Calculated properties

Calculations on substitutional Al on the Ru site at the Σ7(321)[$\bar{1}$11] symmetric tilt grain boundary in CsCl-type RuAl (1.0 solutes per nm² of boundary) with DFT (PBEsol) (remark: not checked against measurements) yield a segregation energy from the same sort of site in bulk RuAl (negative if bound) (most stable site) of -0.65 eV.